Simulation summary

| formula | system | method | mean Lu charge state from Bader partitioning, positive for electron loss [e] | mean Hf charge state from Bader partitioning, positive for electron loss [e] | mean Zr charge state from Bader partitioning, positive for electron loss [e] | mean O charge state from Bader partitioning, positive for electron loss [e] |
|---|---|---|---|---|---|---|
| orthorhombic antipolar Hf₀.₅Zr₀.₅O₂ (space group No. 61, Pbca) containing lutetium on 6.25% of its cation sites and charge-balancing oxygen vacancies on 1.56% of its O sites | coherent with the (001) plane of the polar phase at -2% biaxial strain, in its own most stable orientation, one SQS supercell (Hf₁₅Zr₁₅Lu₂O₆₃) | r²SCAN+rVV10 | 2.20 | 2.73 | 2.69 | -1.36 |